Calculated properties

MgCa4S5 (space group Immm)
functional: HSE06
high-frequency dielectric constant: 4.58
refractive index n: 2.14
double refraction: 0.001
sub-gap reflectivity R: 0.132
clamped-ion polarisability: 28.6 Å³ per formula unit